DFT results

crystal & case & theory & remark & effective correlation energy U_eff [eV] \\
\hline
nitrogen incorporated in place of oxygen in the amorphous InGaZnO4 network & O site originally coordinated by three In (2.06, 2.21, 2.24 Å) and one Zn (2.16 Å) & HSE06 (relaxed in HSE06) & a learned potential made the glass; not checked against measurements, and a related check on crystals missed; one site in one model; includes a lasting rearrangement of the glass & 0.49 \\